Simulation summary

Crystal & Space group & Case & Method & Remark & Result \\
\hline
CoAuSn$_4$ & No. 123 & - & r2SCAN & - & E$_{form}$ 0.02 eV/atom \\
PdNb2Te6 & C2/m & - & rVV10 & - & E$_{form}$ -0.34 eV/atom \\
HfNbV$_2$C$_4$ & No. 160 & $\mathrm{Mn_{V}}$ defect (site 1 of 4), 8.33% Mn & r2SCAN+rVV10 & - & electronic DOS in a window of about ±0.4 eV centered on the Fermi energy 0.397 states/eV per atom; spin polarization P close to the Fermi level 0.56 %; net spin magnetisation per cell 2.919 μ_B; maximum local spin moment 2.621 μ_B \\
ordered In$_{0.5}$Ga$_{0.5}$As$_{0.5}$Sb$_{0.5}$ & No. 115 & $\mathrm{Se_{As}}$ defect (next to 4 Ga), 1 in 8 & r2SCAN & - & lattice parameter a 4.353 Å; unit cell dimension c 12.24 Å; average distance from the dopant site to its 4 nearest neighbors 2.643 Å; change in average atomic volume 0.988 % \\
Mg$_7$Au & No. 225 & - & PBEsol & doubtful & electronic DOS in a window of about ±0.4 eV centered on the Fermi energy 0.486 states/eV per atom \\
TaNi4Al5 & P4/mmm & (101) surface, 11.2 Å film & PBEsol & - & electronic DOS in a window of about ±0.2 eV centered on the Fermi energy 0.485 states/eV per atom \\
In$_3$Ga$_2$AlP$_4$Sb$_2$ & No. 8 & - & AM05 & doubtful: it includes the strain energy of another functional's geometry & energy of mixing ΔE$_{mix}$ (reference states: In$_5$AlP$_4$Sb$_2$ and Ga$_5$AlP$_4$Sb$_2$, both in space group Cm) 22.57 meV atom⁻¹ \\
La$_2$CrIr$_3$P$_4$ & No. 115 & neutral $\mathrm{V_{La}}$ defect, 30-atom cell & PBEsol & not the ground state & electronic DOS in a window of about ±0.4 eV centered on the Fermi energy 0.481 states/eV per atom; spin polarization P close to the Fermi level -7.76 %; maximum local spin moment 2.117 μ_B \\
Ru$_4$Ir$_4$Ni & No. 139 & - & PBEsol & without LO-TO splitting & maximum zone-center phonon frequency (no LO-TO splitting) 248 cm^-1 \\
YHfB4 & P-3m1 & - & optB86b-vdW & - & electronic DOS in a window of about ±0.4 eV centered on the Fermi energy 0.228 states/eV per atom \\
HCoO2 & R-3m & (11-20) surface, 11.4 Å film & HSE06 & - & calculated E$_{gap}$ 2.48 eV \\
YCuS$_2$ & No. 156 & (11$\bar{2}$0) facet, 7.7 Å film & SevenNet-l3i5+D3(BJ) (machine-learned potential) & - & surface energy 0.96 J m⁻² \\
TaRu$_3$ & No. 166 & - & r2SCAN+SOC & - & electronic DOS in a window of about ±0.4 eV centered on the Fermi energy 1.050 states/eV per atom \\
ZrTiSe4 & P2/m & Ru substituting for Ti, 1 in 4 & PBEsol & doubtful: it includes the strain energy of another functional's geometry & substitution energy E$_{sub}$ 3.07 eV \\
MgCu$_5$ & No. 12 & (100) facet, 7.8 Å film & r2SCAN+D3(BJ)-ATM & doubtful: it includes the strain energy of another functional's geometry & surface energy 2.01 J m⁻² \\
NbV$_2$C$_2$ & No. 166 & (11$\bar{2}$0) facet, 6.0 Å film & LDA & - & electron work function 3.59 eV \\
AgInGeO$_4$ & No. 82 & - & PBEsol & doubtful & calculated largest energy gap near the Fermi level 0.455 eV \\
ordered ReO3-type FeZrF$_6$ & - & neutral $\mathrm{V_{F}}$ defect, 32-atom cell & HSE06 & - & net spin magnetisation per cell 15 μ_B; maximum local spin moment 3.753 μ_B \\
VMoAs$_4$ & No. 8 & (010) facet, 9.8 Å film & LDA & doubtful: it includes the strain energy of another functional's geometry & surface energy 1.76 J m⁻² \\
Mg$_2$PdAu$_4$Zn & No. 123 & $\mathrm{In_{Au}}$ defect, 1 in 16 & r2SCAN & doubtful & electronic DOS in a window of about ±0.4 eV centered on the Fermi energy 0.275 states/eV per atom \\
Hf$_3$Ti$_2$TaN$_6$ & No. 12 & (010) facet, 14.0 Å film & r2SCAN & - & mean nearest-neighbor separation 2.129 Å; z$_{max}$ − z$_{min}$ of the slab's atomic positions 12.42 Å; minimum interatomic distance 2.014 Å \\
MnFeCo2 & I-4m2 & neutral Fe-on-Mn antisite, 32-atom cell, from the pure elements & MACE-MPA-0 (machine-learned potential) & - & energy of formation 0.09 eV \\
MgLaCu$_2$ & No. 194 & - & r2SCAN & - & volume per atom 20.9 Å³ per atom \\
Ni$_3$Au$_2$CuSn$_6$ & No. 164 & (10$\bar{1}$0) facet, 10.6 Å film & SG4 & doubtful: it includes the strain energy of another functional's geometry & surface energy 1.11 J m⁻² \\